compound, space group, case, theory, remark, result
Ge, Fd-3m, "ordered alloy with O on 1 of 16 Ge sites, neutral Ge15O cell of symmetry Imm2, in tension along [111], other stresses relaxed", HSE06 on r2SCAN geometries, "the cell distorts with no load, and only one orientation of that was followed; on a coarse k-mesh that may miss the band edges", "band gap (from the highest filled to the lowest empty level, so zero if the guest adds carriers, at r2SCAN's highest stress) 0.00 eV"
cubic beryllium selenide, F-43m, "(100) cleavage, cleaved between atomic layers 1.29 Å apart, one surface Se-terminated and the other Be-terminated", DFT (r2SCAN), may depend on the slab's thickness; on a k-mesh that may miss the band edges, "calculated band gap (rigidly separated, far apart) 0.00 eV"
cubic elemental silicon, Fd-3m, "(111) cleavage with Ge replacing Si atoms at the fracture plane, Ge areal density 7.8 nm⁻², i.e. 1 per 2D primitive cell, uncharged cell, interlayer spacing 2.36 Å at the cut", DFT (r2SCAN), on a k-mesh that may miss the band edges, calculated band gap (at a rigid opening of 2.2 Å) 0.26 eV
MoTe2, P63/mmc, "cleavage on the (0001) plane, 2H polytype, cut between atomic planes 3.52 Å apart, with Te outermost on both sides", r2SCAN+rVV10, on a k-mesh that may miss the band edges, calculated band gap (at a rigid opening of 1.05 Å) 1.00 eV; calculated band gap (at a rigid opening of 1.4 Å) 1.01 eV; calculated band gap (at a rigid opening of 1.9 Å) 1.02 eV; calculated band gap (at a rigid opening of 2.6 Å) 1.02 eV; calculated band gap (at a rigid opening of 3.6 Å) 1.02 eV
tetragonal stannous oxide, P4/nmm, "(001) cleavage, litharge-type, fracture between atomic planes spaced 2.48 Å, with Sn as the top layer of both halves", r2SCAN+rVV10, on a k-mesh that may miss the band edges, calculated band gap (at a rigid opening of 1.4 Å) 0.31 eV; calculated band gap (at a rigid opening of 1.9 Å) 0.34 eV; calculated band gap (at a rigid opening of 2.6 Å) 0.36 eV; calculated band gap (at a rigid opening of 3.6 Å) 0.37 eV
tetragonal magnesium difluoride, P42/mnm, "rutile-type, pulled along [110] with all other stress components at zero", DFT (r2SCAN), on a k-mesh that may miss the band edges; past the first instability in r2SCAN, calculated band gap (at 10% tensile strain) 7.67 eV; calculated band gap (at 12.5% tensile strain) 7.55 eV; calculated band gap (at 15% tensile strain) 7.41 eV; calculated band gap (at 17.5% tensile strain) 7.21 eV
cubic carborundum, F-43m, "under uniaxial tension along [221], all other stress components relaxed", DFT (r2SCAN), on a k-mesh that may miss the band edges, calculated band gap (at 0% tensile strain) 1.72 eV; calculated band gap (at 1% tensile strain) 1.65 eV; calculated band gap (at 2.5% tensile strain) 1.52 eV; calculated band gap (at 5% tensile strain) 1.29 eV; calculated band gap (at 7.5% tensile strain) 1.05 eV; calculated band gap (at 10% tensile strain) 0.83 eV
AlN, P63mc, "ordered alloy with B on 1 of 8 Al sites, wurtzite structure, neutral Al7BN8 cell of symmetry P3m1, in tension along [0001], other stresses relaxed", HSE06 on r2SCAN geometries, the structure may change to another form before the highest stress; on a coarse k-mesh that may miss the band edges, "band gap (from the highest filled to the lowest empty level, so zero if the guest adds carriers, at r2SCAN's highest stress) 3.17 eV"
cubic indium(III) arsenide, F-43m, "shear plane (111), shear direction [11-2], isotropic tension held at 2 GPa, remaining stresses relaxed, with the hydrostatically expanded crystal as the stress and strain reference", HSE06 on r2SCAN geometries, on a coarse k-mesh that may miss the band edges, band gap (at r2SCAN's highest stress) 0.14 eV
cubic strontium difluoride, Fm-3m, "fluorite lattice, pulled along [111], free to deform laterally and in shear", DFT (r2SCAN), on a k-mesh that may miss the band edges, calculated band gap (at 12.5% tensile strain) 7.34 eV; calculated band gap (at 15% tensile strain) 7.30 eV; calculated band gap (at 17.5% tensile strain) 7.26 eV; calculated band gap (at 20% tensile strain) 7.22 eV
rhombohedral aluminium oxide, R-3c, "(01-12) cleavage with Sc replacing Al atoms at the fracture plane, corundum-type structure, 2.05 Sc per nm² or 1 per 2 primitive cells of the plane, neutral cell, cut between atomic planes 1.35 Å apart, with O outermost on both sides", DFT (r2SCAN), on a k-mesh that may miss the band edges, "calculated band gap (rigidly separated, far apart) 3.13 eV"
cubic potassium tantalum oxide, Pm-3m, "cubic perovskite structure, stretched along [111] with the remaining stresses relaxed to zero", HSE06 on r2SCAN geometries, past the first instability in r2SCAN; on a coarse k-mesh that may miss the band edges, band gap (at r2SCAN's highest stress) 0.21 eV